Calculated properties

## TaBr2F [C2/m]
DFT-r2SCAN results
minimum ħω_p over polarizations: 0.12 eV
solar absorptance of a flat surface: 75 %
−ε′/ε″ (633 nm): 0.00
R(633 nm): 25 %
visible light transmittance of a film 10 nm thick: 79 %

## Y4Se5 [I4/m]
DFT-r2SCAN results
minimum ħω_p over polarizations: 3.41 eV
solar absorptance of a flat surface: 60 %
visible light transmittance of a film 200 nm thick: 22 %

## LuZnSi [P-6m2], wavelength: 633, thickness: 10
DFT-PBEsol results
minimum ħω_p over polarizations: 4.50 eV
R(633 nm): 53 %
−ε′/ε″ (633 nm): 0.00
L*: 75
a* (redness/greenness): 0.00
CIE b*: 7

## Sr2In [I4/mmm], wavelength: 555, thickness: 10
DFT-PBEsol results
minimum ħω_p over polarizations: 3.79 eV
E_p,mid/E_p,max of the three principal plasma energies: 1
R(555 nm): 52 %
−ε′/ε″ (555 nm): 0.63
L*: 78
a* (redness/greenness): 7

## NaCl-type gallium telluride
r²SCAN+rVV10 results
minimum ħω_p over polarizations: 7.76 eV
solar absorptance of a flat surface: 34 %
−ε′/ε″ (532 nm): 0.18
R(532 nm): 65 %
visible light transmittance of a film 10 nm thick: 14 %

## TaNbS4 [P-6m2]
r²SCAN+rVV10 results
minimum ħω_p over polarizations: 1.20 eV
solar absorptance of a flat surface: 70 %
−ε′/ε″ (633 nm): 0.00
R(633 nm): 29 %

## TaNbN2Cl2 [Pmm2]
r²SCAN+rVV10 results
minimum ħω_p over polarizations: 0.21 eV
solar absorptance of a flat surface: 58 %
−ε′/ε″ (633 nm): 0.00
R(633 nm): 45 %

## LiCaHg [Imm2], wavelength: 633, thickness: 10
DFT-PBEsol results
minimum ħω_p over polarizations: 3.97 eV
E_p,mid/E_p,max of the three principal plasma energies: 0.87
R(633 nm): 79 %
−ε′/ε″ (633 nm): 1.85
L*: 90
a* (redness/greenness): 0.00

## Sr3Tl2H2 [I4/mmm], wavelength: 633, thickness: 10
r²SCAN+rVV10 results
minimum ħω_p over polarizations: 1.66 eV
width of the transparency window above the lowest plasmon: 0.00 eV
R(633 nm): 63 %
−ε′/ε″ (633 nm): 0.49
L*: 78
a* (redness/greenness): 9

## Ca6Ni2Si [P-3m1]
DFT-r2SCAN results
minimum ħω_p over polarizations: 3.62 eV
solar absorptance of a flat surface: 29 %
−ε′/ε″ (633 nm): 1.70
R(633 nm): 72 %
visible light transmittance of a film 10 nm thick: 63 %
absolute reflectance anisotropy between polarizations at 633 nm: 12 points

## BaBiO3 (barium bismuthate) [Pm-3m]
DFT-r2SCAN results
minimum ħω_p over polarizations: 4.06 eV
solar absorptance of a flat surface: 51 %
light transmittance τ_v for a 20-nm-thick layer: 92 %

## LiMgGa [P-62m], wavelength: 250, thickness: 10
DFT-PBE results
minimum ħω_p over polarizations: 4.29 eV
R(250 nm): 73 %
−ε′/ε″ (250 nm): 2.10
L*: 89
a* (redness/greenness): -1
CIE b*: -2

## Ba2TaS4 [I4/mmm]
r²SCAN+rVV10 results
minimum ħω_p over polarizations: 1.97 eV
solar absorptance of a flat surface: 70 %
−ε′/ε″ (633 nm): 0.00
R(633 nm): 22 %

## Os2Rh [Cmcm], wavelength: 633, thickness: 10
DFT-r2SCAN results
minimum ħω_p over polarizations: 3.58 eV
R(633 nm): 66 %
−ε′/ε″ (633 nm): 0.02
L*: 85
a* (redness/greenness): 1
CIE b*: -1

## Ca2N [R-3m], wavelength: 633, thickness: 200
DFT-PBEsol results
minimum ħω_p over polarizations: 0.95 eV
width of the transparency window above the lowest plasmon: 0.30 eV
R(633 nm): 21 %
−ε′/ε″ (633 nm): 0.00
L*: 56
a* (redness/greenness): 1

## BaAcTe2 [R-3m]
r²SCAN+rVV10 results
minimum ħω_p over polarizations: 3.56 eV
solar absorptance of a flat surface: 61 %
−ε′/ε″ (800 nm): 0.45

## Li2AuIn [F-43m]
DFT-r2SCAN results
minimum ħω_p over polarizations: 7.57 eV
solar absorptance of a flat surface: 17 %
−ε′/ε″ (633 nm): 4.45
R(633 nm): 90 %
visible light transmittance of a film 10 nm thick: 61 %

## SrPd2Ga [R-3m], wavelength: 800, thickness: 10
DFT-PBEsol results
minimum ħω_p over polarizations: 3.25 eV
E_p,mid/E_p,max of the three principal plasma energies: 1
R(800 nm): 69 %
−ε′/ε″ (800 nm): 1.88
L*: 76
a* (redness/greenness): -1

## LuRuB2 [Pnma], wavelength: 633, thickness: 10
DFT-r2SCAN results
minimum ħω_p over polarizations: 2.12 eV
R(633 nm): 51 %
−ε′/ε″ (633 nm): 0.00
L*: 77
a* (redness/greenness): -3
CIE b*: 9

## monoclinic molybdenum dioxide, wavelength: 633, thickness: 10
DFT-PBEsol results
minimum ħω_p over polarizations: 2.00 eV
R(633 nm): 39 %
−ε′/ε″ (633 nm): 0.07
L*: 56
a* (redness/greenness): 17
CIE b*: 9

## LiAlGe [P4/nmm], wavelength: 250, thickness: 10
DFT-PBEsol results
minimum ħω_p over polarizations: 1.24 eV
E_p,mid/E_p,max of the three principal plasma energies: 1
R(250 nm): 76 %
−ε′/ε″ (250 nm): 1.70
L*: 78
a* (redness/greenness): -1

## KSrNi2N2 [Pmmm], wavelength: 633, thickness: 10
r²SCAN+rVV10 results
minimum ħω_p over polarizations: 0.79 eV
width of the transparency window above the lowest plasmon: 0.10 eV
R(633 nm): 42 %
−ε′/ε″ (633 nm): 0.47
L*: 70
a* (redness/greenness): 0.00

## half-Heusler MgAuSn
DFT-r2SCAN results
minimum ħω_p over polarizations: 6.78 eV
solar absorptance of a flat surface: 34 %
−ε′/ε″ (633 nm): 1.34
R(633 nm): 62 %
visible light transmittance of a film 10 nm thick: 69 %
absolute reflectance anisotropy between polarizations at 633 nm: 0 points

## MgN6 [P63/m], wavelength: 800, thickness: 10
DFT-PBEsol results
minimum ħω_p over polarizations: 1.38 eV
E_p,mid/E_p,max of the three principal plasma energies: 0.42
width of the transparency window above the lowest plasmon: 6.26 eV
R(800 nm): 54 %
−ε′/ε″ (800 nm): 0.82
L*: 70

## TaMoS4 [Pmma]
DFT-r2SCAN results
minimum ħω_p over polarizations: 0.65 eV
solar absorptance of a flat surface: 68 %
−ε′/ε″ (633 nm): 0.00
R(633 nm): 31 %
visible light transmittance of a film 10 nm thick: 48 %

## Li4AgH3 [R-3m]
DFT-r2SCAN results
minimum ħω_p over polarizations: 0.23 eV
solar absorptance of a flat surface: 40 %
E_p,mid/E_p,max of the three principal plasma energies: 1

## SrMg2Cd [Fm-3m], wavelength: 633, thickness: 10
DFT-PBEsol results
minimum ħω_p over polarizations: 4.33 eV
R(633 nm): 66 %
−ε′/ε″ (633 nm): 0.61
L*: 84
a* (redness/greenness): 1
CIE b*: -4

## Hg2Ta2SeS3 [Pc], wavelength: 1016, thickness: 10
r²SCAN+rVV10 results
minimum ħω_p over polarizations: 0.76 eV
E_p,mid/E_p,max of the three principal plasma energies: 0.52
width of the transparency window above the lowest plasmon: 0.00 eV
R(1016 nm): 46 %
−ε′/ε″ (1016 nm): 0.25
L*: 57

## Mg4Cd2In2Te [I4/mmm], wavelength: 800, thickness: 10
DFT-PBE results
minimum ħω_p over polarizations: 4.75 eV
R(800 nm): 86 %
−ε′/ε″ (800 nm): 1.63
L*: 94
a* (redness/greenness): 0.00
CIE b*: 3

## Y3CSb [Cmcm], wavelength: 633, thickness: 10
DFT-r2SCAN results
minimum ħω_p over polarizations: 1.76 eV
R(633 nm): 37 %
−ε′/ε″ (633 nm): 0.00
L*: 68
a* (redness/greenness): -1
CIE b*: 0.00

## SrNbO3 [Pnma]
DFT-r2SCAN results
minimum ħω_p over polarizations: 4.63 eV
solar absorptance of a flat surface: 36 %
−ε′/ε″ (633 nm): 3.61
R(633 nm): 76 %
visible light transmittance of a film 10 nm thick: 97 %
absolute reflectance anisotropy between polarizations at 633 nm: 6 points

## Hg4TaCl6 [P-31m]
r²SCAN+rVV10 results
minimum ħω_p over polarizations: 0.30 eV
solar absorptance of a flat surface: 46 %
−ε′/ε″ (633 nm): 0.53
R(633 nm): 57 %
visible light transmittance of a film 10 nm thick: 86 %
absolute reflectance anisotropy between polarizations at 633 nm: 56 points